a-In–Ga–Zn–O with cation ratio In:Ga:Zn = 2:1:3, O atom (bonded to 3 In and 1 Zn; 3.14 Å from the defect) at an O vacancy holding one H (charge +1; as H on metal; the missing O was bonded to 1 In and 2 Zn; nearest metals Zn at 2.0 Å, Zn at 2.2 Å, In at 2.5 Å, Zn at 3.0 Å and In at 3.1 Å)
functional: r²SCAN
remark: not checked against measurements; a learned potential made the glass; without the cell's charged background, about 0.2 eV higher per unit of positive charge; with the core hole its sign may differ
initial-state ΔBE(O 1s) vs. the O mean in the defect-free film: 0.14 eV
ΔE_B(O 1s, initial state) with respect to the same site in the defect-free cell: 0.25 eV

amorphous InGaZnO4 generated with a cooling rate of 270 K/ps, O atom (bonded to 1 Ga and 2 Zn; 3.54 Å from the defect) at an O vacancy (charge 0; the missing O was bonded to 2 In and 1 Ga; nearest metals In at 1.7 Å, In at 1.8 Å, Ga at 2.4 Å, Ga at 3.5 Å and In at 3.7 Å)
functional: r²SCAN
remark: not checked against measurements; a learned potential made the glass; includes a lasting rearrangement of the glass; with the core hole its sign may differ
initial-state ΔBE(O 1s) vs. the O mean in the defect-free film: -0.06 eV
ΔE_B(O 1s, initial state) with respect to the same site in the defect-free cell: 0.33 eV

non-crystalline In-Zn oxide of metal composition In:Zn = 1:5, O atom (bonded to 1 In and 3 Zn; 3.78 Å from the defect) at an O vacancy holding one H (charge +1; as H on metal; the missing O was bonded to 4 Zn; nearest metals Zn at 2.0 Å, Zn at 2.1 Å, Zn at 2.2 Å, Zn at 2.6 Å and Zn at 3.6 Å)
functional: r²SCAN
remark: not checked against measurements; a learned potential made the glass; includes a lasting rearrangement of the glass; without the cell's charged background, about 0.2 eV higher per unit of positive charge; with the core hole its sign may differ
initial-state ΔBE(O 1s) vs. the O mean in the defect-free film: 0.04 eV
ΔE_B(O 1s, initial state) with respect to the same site in the defect-free cell: 0.10 eV

amorphous In-Zn oxide (In:Zn = 1:3), O atom (bonded to 1 In and 3 Zn; 2.91 Å from the defect) at interstitial H (charge -1; as H on metal; nearest metals Zn at 1.7 Å, Zn at 1.8 Å, Zn at 2.5 Å, Zn at 2.6 Å and Zn at 3.0 Å)
functional: r²SCAN
remark: not checked against measurements; a learned potential made the glass; usually not the lowest form at this charge; includes a lasting rearrangement of the glass; without the cell's charged background, about 0.2 eV higher per unit of positive charge; with the core hole its sign may differ
initial-state ΔBE(O 1s) vs. the O mean in the defect-free film: -0.17 eV
ΔE_B(O 1s, initial state) with respect to the same site in the defect-free cell: 0.03 eV

a-In–Ga–Zn–O with cation ratio In:Ga:Zn = 1:1:2, O atom (bonded to 2 In and 2 Zn; 3.85 Å from the defect) at interstitial H (charge -1; as a hydroxyl; nearest metals Ga at 2.3 Å, Zn at 2.4 Å, Zn at 2.5 Å, Ga at 2.6 Å and In at 2.8 Å)
functional: r²SCAN
remark: not checked against measurements; a learned potential made the glass; metals trap two of the electrons, and in HSE06 such forms are almost never as stable as charge +1; includes a lasting rearrangement of the glass; without the cell's charged background, about 0.2 eV higher per unit of positive charge; with the core hole its sign may differ
initial-state ΔBE(O 1s) vs. the O mean in the defect-free film: -0.14 eV
ΔE_B(O 1s, initial state) with respect to the same site in the defect-free cell: -0.11 eV

a-In–Ga–Zn–O with cation ratio In:Ga:Zn = 4:2:3, O atom (bonded to 2 In and 2 Zn; 3.65 Å from the defect) at an O vacancy holding two H (charge +2; as one H on metal and a hydroxyl; the missing O was bonded to 2 In and 2 Ga; nearest metals Ga at 1.8 Å, Ga at 2.2 Å, In at 2.4 Å, In at 2.5 Å and Zn at 3.5 Å)
functional: r²SCAN
remark: not checked against measurements; a learned potential made the glass; without the cell's charged background, about 0.2 eV higher per unit of positive charge; with the core hole its sign may differ
initial-state ΔBE(O 1s) vs. the O mean in the defect-free film: 0.08 eV
ΔE_B(O 1s, initial state) with respect to the same site in the defect-free cell: 0.04 eV

non-crystalline In-Zn oxide of metal composition In:Zn = 2:1, O atom (bonded to 3 In and 1 Zn; 3.18 Å from the defect) at an O vacancy (charge +2; the missing O was bonded to 3 In; nearest metals In at 2.2 Å, In at 2.2 Å, In at 2.8 Å, In at 3.3 Å and In at 3.6 Å)
functional: r²SCAN
remark: not checked against measurements; a learned potential made the glass; includes a lasting rearrangement of the glass; without the cell's charged background, about 0.2 eV higher per unit of positive charge; with the core hole its sign may differ
initial-state ΔBE(O 1s) vs. the O mean in the defect-free film: 0.44 eV
ΔE_B(O 1s, initial state) with respect to the same site in the defect-free cell: 0.48 eV

non-crystalline In-Ga oxide of metal composition In:Ga = 1:5, O atom (neighbours Ga at 1.98 Å (which has 4 O), Ga at 2.09 Å (4 O), In at 2.14 Å (6 O), In at 2.28 Å (5 O); 2.52 Å from the defect) at an O vacancy holding two H (charge 0; as two H on metals; the missing O was bonded to 1 In and 3 Ga; nearest metals Ga at 2.1 Å, Ga at 2.1 Å, In at 2.3 Å, Ga at 2.8 Å and In at 3.5 Å)
functional: r²SCAN
remark: not checked against measurements; a learned potential made the glass; with the core hole its sign may differ
initial-state ΔBE(O 1s) vs. the O mean in the defect-free film: -0.11 eV
ΔE_B(O 1s, initial state) with respect to the same site in the defect-free cell: -0.51 eV

a-In–Ga–Zn–O with cation ratio In:Ga:Zn = 3:1:1, O atom (bonded to 2 In, 1 Ga and 1 Zn; to 2 In and 1 Ga without the defect; 2.77 Å from the defect) at interstitial H (charge +1; as a hydroxyl; nearest metals Zn at 2.5 Å, In at 2.7 Å, Zn at 2.7 Å, In at 2.8 Å and Zn at 2.8 Å)
functional: r²SCAN
remark: not checked against measurements; a learned potential made the glass; without the cell's charged background, about 0.2 eV higher per unit of positive charge; with the core hole its sign may differ
initial-state ΔBE(O 1s) vs. the O mean in the defect-free film: 0.43 eV
ΔE_B(O 1s, initial state) with respect to the same site in the defect-free cell: 0.60 eV

a-In–Ga–Zn–O with cation ratio In:Ga:Zn = 2:1:1, O atom (bonded to 1 In, 1 Ga and 2 Zn; 2.91 Å from the defect) at interstitial H (charge +1; as a hydroxyl; nearest metals Zn at 2.2 Å, Ga at 2.4 Å, Zn at 2.4 Å, In at 2.6 Å and In at 2.8 Å)
functional: r²SCAN
remark: not checked against measurements; a learned potential made the glass; without the cell's charged background, about 0.2 eV higher per unit of positive charge; with the core hole its sign may differ
initial-state ΔBE(O 1s) vs. the O mean in the defect-free film: 0.65 eV
ΔE_B(O 1s, initial state) with respect to the same site in the defect-free cell: 0.21 eV

a-In–Ga–Zn–O with cation ratio In:Ga:Zn = 1:3:2, O atom (bonded to 1 Ga and 2 Zn; 3.97 Å from the defect) at interstitial H (charge -1; as a hydroxyl; nearest metals Ga at 2.5 Å, Zn at 2.5 Å, Ga at 2.6 Å, In at 3.0 Å and Zn at 3.4 Å)
functional: r²SCAN
remark: not checked against measurements; a learned potential made the glass; metals trap two of the electrons, and in HSE06 such forms are almost never as stable as charge +1; without the cell's charged background, about 0.2 eV higher per unit of positive charge; with the core hole its sign may differ
initial-state ΔBE(O 1s) vs. the O mean in the defect-free film: -0.29 eV
ΔE_B(O 1s, initial state) with respect to the same site in the defect-free cell: -0.06 eV

a-In–Ga–Zn–O with cation ratio In:Ga:Zn = 2:1:2, O atom (bonded to 2 In and 1 Ga; 2.54 Å from the defect) at interstitial H (charge -1; as H on metal; nearest metals Ga at 1.7 Å, In at 1.9 Å, In at 3.0 Å, Ga at 3.0 Å and In at 3.2 Å)
functional: r²SCAN
remark: not checked against measurements; a learned potential made the glass; usually not the lowest form at this charge; without the cell's charged background, about 0.2 eV higher per unit of positive charge; with the core hole its sign may differ
initial-state ΔBE(O 1s) vs. the O mean in the defect-free film: -0.28 eV
ΔE_B(O 1s, initial state) with respect to the same site in the defect-free cell: -0.17 eV

non-crystalline In-Ga oxide of metal composition In:Ga = 1:1, O atom (bonded to 2 In and 1 Ga; 2.93 Å from the defect) at an O vacancy holding two H (charge 0; as two H on metals; the missing O was bonded to 1 In and 2 Ga; nearest metals Ga at 1.9 Å, Ga at 2.0 Å, In at 2.2 Å, In at 3.2 Å and Ga at 3.2 Å)
functional: r²SCAN
remark: not checked against measurements; a learned potential made the glass; with the core hole its sign may differ
initial-state ΔBE(O 1s) vs. the O mean in the defect-free film: -0.34 eV
ΔE_B(O 1s, initial state) with respect to the same site in the defect-free cell: 0.10 eV

a-In–Ga–Zn–O with cation ratio In:Ga:Zn = 1:1:4, O atom (bonded to 1 Ga and 2 Zn; 2.69 Å from the defect) at an O vacancy (charge 0; the missing O was bonded to 1 In and 3 Zn; nearest metals Zn at 1.5 Å, Zn at 1.7 Å, Zn at 1.8 Å, In at 2.3 Å and Zn at 3.3 Å)
functional: r²SCAN
remark: not checked against measurements; a learned potential made the glass; with the core hole its sign may differ
initial-state ΔBE(O 1s) vs. the O mean in the defect-free film: -0.40 eV
ΔE_B(O 1s, initial state) with respect to the same site in the defect-free cell: 0.07 eV

amorphous Ga-Zn oxide (Ga:Zn = 1:5), O atom (bonded to 2 Ga and 1 Zn; 2.88 Å from the defect) at interstitial H (charge +1; as a hydroxyl; nearest metals Zn at 2.4 Å, Zn at 2.5 Å, Zn at 2.5 Å, Zn at 2.6 Å and Zn at 2.6 Å)
functional: r²SCAN
remark: not checked against measurements; a learned potential made the glass; without the cell's charged background, about 0.2 eV higher per unit of positive charge; with the core hole its sign may differ
initial-state ΔBE(O 1s) vs. the O mean in the defect-free film: 0.17 eV
ΔE_B(O 1s, initial state) with respect to the same site in the defect-free cell: 0.15 eV

a-In–Ga–Zn–O with cation ratio In:Ga:Zn = 1:3:6, O atom (bonded to 2 In and 2 Zn; 2.92 Å from the defect) at an O vacancy holding one H (charge +1; as H on metal; the missing O was bonded to 2 In, 1 Ga and 1 Zn; nearest metals In at 1.8 Å, Zn at 2.2 Å, Ga at 2.2 Å, In at 2.5 Å and Zn at 3.4 Å)
functional: r²SCAN
remark: not checked against measurements; a learned potential made the glass; includes a lasting rearrangement of the glass; without the cell's charged background, about 0.2 eV higher per unit of positive charge; with the core hole its sign may differ
initial-state ΔBE(O 1s) vs. the O mean in the defect-free film: 0.20 eV
ΔE_B(O 1s, initial state) with respect to the same site in the defect-free cell: -0.11 eV

non-crystalline Ga2O3, O atom (bonded to 3 Ga; 3.48 Å from the defect) at an O vacancy holding two H (charge 0; as two H on metals; the missing O was bonded to 3 Ga; nearest metals Ga at 1.8 Å, Ga at 1.8 Å, Ga at 2.5 Å, Ga at 3.1 Å and Ga at 3.5 Å)
functional: r²SCAN
remark: not checked against measurements; a learned potential made the glass; with the core hole its sign may differ
initial-state ΔBE(O 1s) vs. the O mean in the defect-free film: 0.36 eV
ΔE_B(O 1s, initial state) with respect to the same site in the defect-free cell: 0.07 eV